When the reaction of adsorbed cyclo[CH(O)CH2CH2CHCHCH] with adsorbed O to adsorbed cyclo[CCHCH(O)CH2CH2CH] and OH on W(110) is calculated with r²SCAN+rVV10//rev-vdW-DF2 (remark: not checked against measurements), the reaction energy for separately adsorbed reactants and products is 0.71 eV.
We ran PBEsol ΔSCF on r²SCAN+rVV10 geometries on a surface Hf atom (bonded to 5 O and N, and to O of the adsorbate; 1.3 Å below the adsorbate-free surface's top heavy atom) beside intact adsorbed acetic acid on HfO2(001) (monoclinic, aminated, 3.8 bridging NH2 + 3.8 bridging OH per nm²) (coverage 0.95 per nm²) (remark: its lab check passed, but had no case like this; the surface is metastable, as it has a lower form; at best metastable, as a reacted form is lower; a bond of the surface opens; less sure for a transition metal in a compound) and found that its Hf 4f7/2 chemical shift referenced to the substrate's own Hf 4f7/2 line is -0.08 eV.
When a-InGaZnO4 (cooled at 270 K/ps) with interstitial O (at a site where it rests at charge 0 as a peroxide ion, with O bonded to Zn at 2.00 Å, In at 2.07 Å, Ga at 2.30 Å, and O bonded to Ga at 1.95 Å, In at 2.31 Å, In at 2.56 Å, Fermi level at the conduction band minimum, against ½O2) is calculated with HISS (remark: a learned potential made the glass; not checked against measurements, and a related check on crystals missed; one site in one model; includes a lasting rearrangement of the glass), the energy of formation for charge state -2 is -1.57 eV.
We ran HISS on the V_O defect in α-quartz O2Si (net spin 0 μB at charge 0 and 1 μB at charge -1) (remark: the same atoms are lower as another defect; from an extrapolated curve; such barriers missed their lab check, and real ones can be far lower) and found that its Marcus barrier for electron capture in charge state 0 is 0.33 eV.
When the alpha-PbO2-type polymorph of TiO2 with 1 scandium and 1 antimony co-substituted for titanium in every 8 formula units (lowest arrangement found, stress-free, space group C2) is calculated with r²SCAN+rVV10 (remark: not checked against measurements; the α-PbO2-type cell's phonons weren't tested), the ⟨Ti–X⟩ bond length is 1.937 Å, the effective co-ordination number of titanium is 5.4, the ⟨Sb–X⟩ bond length is 1.993 Å, the effective co-ordination number of antimony is 6, the ⟨Sc–X⟩ bond length is 2.084 Å and the effective co-ordination number of scandium is 5.9.
When N_Si–Au_Si in c-Si (charge +1, spin 1/2, about C1 symmetry, nucleus: Si with 3 Si at 2.33 to 2.36 Å and 1 Au at 2.42 Å, with the most spin) is calculated with HSE06, the N↑ − N↓ in the atom's Voronoi cell is 0.205 electrons, the Ns↑ − Ns↓ in the atom's PAW sphere is 0.009 electrons, the Np↑ − Np↓ in the atom's PAW sphere is 0.081 electrons and the d-projected spin magnetization within the atom's PAW sphere is 0.001 electrons.
When gaseous TaCl4 (name: tantalum tetrachloride) is calculated with ωB97M-V//ωB97X-D3(BJ) (remark: a ground state's spin is unsure), the Ta 5d AO contribution to the excess-electron MO (optimized anion) is 70 %, the Cl 3p AO contribution to the excess-electron MO (optimized anion) is 22 %, the portion of the geometry-optimised anion's extra-electron orbital falling outside the shells occupied in the free atoms is 7 % and the rms radius of the anion orbital holding the extra electron after geometry relaxation is 1.7 Å.
When the reaction NCl2Br(g) + e⁻ → NCl2⁻(g, weakly bound fragment complex) + Br(g) is calculated with B2GP-PLYP-D3(BJ)//ωB97X-D3(BJ) (remark: not checked against measurements), the thermodynamic threshold energy at 0 K is -1.15 eV.
When the substitutional-interstitial W-N pair (W on the Cu site) in cubic Cu (Fm-3m) (108-site supercell) is calculated with r2SCAN (remark: not checked against measurements; only an order of magnitude, with no vibrational entropy), the log10 of the equilibrium association constant K = [XY]/([X][Y]) in dilute solution at 100 °C (pair and free-solute concentrations per host atom) is 19.1 and the log10 of the equilibrium association constant K = [XY]/([X][Y]) in dilute solution at 400 °C (pair and free-solute concentrations per host atom) is 10.9.
We ran B3LYP-D4/C-PCM with no outer waters on [Hf(OH)6]2- in aqueous media (octahedral, singlet) and found that its distance from the most positive H to its bonded O atom is 0.967 Å, its vibrational ZPE is 187.4 kJ mol⁻¹, its harmonic frequency of the symmetric hafnium–ligand stretching mode is 537 cm-1 and its coordination number of hafnium is 6.
When a 4-atom Sn cluster on bare tetragonal W2N(001), of the β-Mo2N type (lowest flat-lying form) is calculated with PBEsol (remark: the surface is metastable, as it has a lower form), the shortest Sn-Sn bond length in the cluster is 3.07 Å, the distance to the nearest surface N atom is 2.61 Å, the net Bader charge of the cluster is -0.01 e, the Hirshfeld-partitioned net spin moment on the supported cluster is 0.0 μB and the cluster–substrate binding energy excluding the relaxation of the detached cluster (positive = bound) is 11.80 eV.
We ran harmonic transition-state theory on rev-vdW-DF2 on the reaction MoO2Cl2* + BH2* → MoO2Cl* + BH2Cl* on Mo(321) (remark: this method missed its lab check on barriers; only an estimate, as no saddle converged; further bonds break past the saddle) and found that its lg(kf/s⁻¹) at 200 °C, site-normalised, unit coverages is -4.0, its lg(kf/s⁻¹) at 300 °C, site-normalised, unit coverages is -1.1, its lg(kf/s⁻¹) at 400 °C, site-normalised, unit coverages is 1.0 and its log10 of the backward rate constant in site⁻¹ s⁻¹ at 300 °C and unit coverages is 7.0.
When gaseous VCl3(SH)⁻ (triplet, anion of: trichloro(sulfanyl)vanadium) is calculated with ωB97X-D3(BJ), the vibrational zero-point energy is 0.343 eV, the lowest harmonic frequency is 62 cm-1 and the largest harmonic wavenumber is 2729 cm-1.
When the gas-phase ion-pair formation e⁻ + Co(CO)2(NO)(NCMe) → Co(CO)2(NCMe)⁺ + NO⁻ + e⁻ (NCMe: acetonitrile) is calculated with PBE0-D3(BJ)//ωB97X-D3(BJ) (remark: not checked against measurements), the thermodynamic threshold energy at 0 K is 7.40 eV.
We ran RPBE + harmonic transition-state theory on rescaled rev-vdW-DF2 geometries and vibrations on outward migration of atomic fluorine at the silicon-terminated (111) surface of CoSi2 (2.0 F atoms/nm², from its most stable site 2.58 to 5.16 Å deep to that up to 2.58 Å deep) (remark: not checked against measurements; the thin clean slab is slightly more stable with its upper planes slid) and found that its lg(k/s⁻¹) at 200 °C is 8.5, its lg(k/s⁻¹) at 300 °C is 9.2 and its lg(k/s⁻¹) at 400 °C is 9.7.
When thermal ALD of Ru on Ru(0001) using RuO4 and NH3 (doses: 10 Pa for 2 s then 100 Pa for 10 s, with 5 s purges) is calculated with a mean-field microkinetic model on rev-vdW-DF2 (worse than guessing on published processes) (remark: this model missed its lab check; self-limited growth), the net GPC (Ru, 400 °C) is 0.57 atoms/nm².
When gaseous ZrCl(OEt) (name: chloro(ethoxo)zirconium) is calculated with ωB97M-V without VV10//ωB97X-D3(BJ) (remark: not checked against measurements; a ground state's spin is unsure), the mean static electronic polarizability volume α′ is 17.8 Å³.
When vacancy-mediated Ru diffusion on the Ta sublattice in tetragonal tantalum nitride (Ta4N3) (I4/mmm) (an ordered alloy) is calculated with PBEsol on r²SCAN geometries (remark: the same calculation in r2SCAN missed its lab check), the activation energy of diffusion at a fixed vacancy concentration is 3.70 eV.
We ran r²SCAN+rVV10 on wurtzite GaN alloyed with Sc at 33.3% of the cation sites ((0001) film at +3% biaxial strain, one quasi-random Ga32Sc16N48 cell) (remark: not checked against measurements) and found that its kt² is 24.6 %.
We ran HSE06 on the Cr_i defect in tetragonal O2Zr (with the pure elements as reservoirs) (remark: a lower state may be missing; a hybrid suits this metal reservoir poorly; not checked against measurements) and found that its defect formation energy of the 0 charge state for EF at the valence band edge is 4.53 eV.
We ran r²SCAN-D4//ωB97X-D3(BJ) on the gas-phase DEA reaction CH3OO + e⁻ → OCH3⁻ + O (parent molecule: methylperoxyl radical) (remark: not checked against measurements) and found that its thermodynamic threshold energy at 0 K is 1.28 eV.
We ran r²SCAN+rVV10 on monoclinic (P21/c) HfO2 with La on 12.5% of the cation sites and compensating vacancies on 3.12% of the O sites (stress-free, one quasi-random Hf28La4O62 cell) and found that its lattice parameter β of the monoclinic cell is 98.4 degrees and its crystal volume per cation-sublattice site is 35.66 Å³.
We ran B2GP-PLYP-D3(BJ)//ωB97X-D3(BJ) on the gas-phase dissociative ionization e⁻ + InMe(OSiH3) → In(OSiH3)⁺ + CH3 + 2 e⁻ (remark: not checked against measurements) and found that its thermodynamic threshold energy at 0 K is 9.76 eV.
We ran harmonic transition-state theory on optB88-vdW//rev-vdW-DF2 on surface decomposition of TiHI3* to TiI3* + H* on the Al termination of Al3Ti(110) (remark: the same calculation in rev-vdW-DF2 missed its lab check on barriers; the saddle has no imaginary mode on a rigid slab) and found that its decadic logarithm of the forward rate coefficient in s⁻¹ at 200 °C is 6.4, its decadic logarithm of the forward rate coefficient in s⁻¹ at 300 °C is 7.5, its decadic logarithm of the forward rate coefficient in s⁻¹ at 400 °C is 8.4 and its log10 of the backward rate constant in site⁻¹ s⁻¹ at 300 °C and unit coverages is 9.6.
We ran rev-vdW-DF2 on adsorbed Al(CH3CH(CH2)CH3)3I on the Al-terminated (110) surface of γ-TiAl (remark: this method missed its lab check) and found that its ΔEf [Al(s), CH4(g), HI(g), H2(g) reference] is 5.20 eV.
We ran TASK on r²SCAN+rVV10 geometries on a short-circuited Al(111)/wurtzite AlN(0001)/Al(111) capacitor (8 cation planes thick, fcc Al strained to fit the film, abrupt single-domain model) (remark: the same calculation in r2SCAN+rVV10 missed its lab check; an electrode reconstructed; includes any change in the interface's bonding) and found that its n-type SBH difference between polarization states (away from minus toward the electrode) is -0.15 eV.
We ran r2SCAN on an O atom (bonded to 3 In; 3.13 Å from the defect) at an O vacancy holding one H (charge -1; as H on metal; the missing O was bonded to 2 In, 1 Ga and 1 Zn; nearest metals Ga at 2.1 Å, In at 2.1 Å, Zn at 2.4 Å, In at 2.5 Å and In at 3.6 Å) in amorphous oxide with a metal composition of In:Ga:Zn = 3:2:1 (remark: such values missed their lab check; a learned potential made the glass; metals trap two of the electrons, and in HSE06 such forms are almost never as stable as charge +1; includes a lasting rearrangement of the glass) and found that its NQCC C_Q for ¹⁷O is 4.49 MHz and its electric-field-gradient (EFG) asymmetry η is 0.45.
We ran PBE0-D3(BJ)//ωB97X-D3(BJ) on the gas-phase dissociative electron attachment e⁻ + MgEt(OH) → MgEt⁻ + OH (remark: not checked against measurements) and found that its thermodynamic threshold energy at 0 K is 3.64 eV.
When CH3C(CH3)N adsorbed on θ-CuAl2(001) with Al termination is calculated with RPBE//rev-vdW-DF2 (remark: the same calculation in rev-vdW-DF2 missed its lab check), the formation energy taking CH4(g), NH3(g) and H2(g) as reference states is 2.74 eV.
When the reaction O(g) → O(surface) on 4H-SiC(0001), with one H on each top Si atom, after adsorbing 24.4 O per nm² (0.98 nm² cell) is calculated with r²SCAN+rVV10 (remark: this method missed its lab check on metals; a rebuilt layer, which a real surface needn't reach; on the hexagonally stacked one of this polytype's two terraces), the mean energy of reaction for building up this coverage from zero is -6.59 eV.
We ran r²SCAN+rVV10 on EtCOOH adsorbed on β-Si3N4(0001) with 6.0 NH2 and 6.0 NH per nm² (coverage 0.67 per nm², intact) and found that its shortest donor-H-to-acceptor distance in O-H···N hydrogen bonds from the adsorbate is 1.57 Å, its largest Δr(O–H) upon adsorption is 0.079 Å and its largest Δr(C–O) upon adsorption is -0.036 Å.
When cyclo[CH2CH2CHCHCH] adsorbed on Al-terminated Al3Ta(110) is calculated with RPBE//rev-vdW-DF2 (remark: the same calculation in rev-vdW-DF2 missed its lab check), the formation energy relative to CH4(g) and H2(g) is 5.72 eV.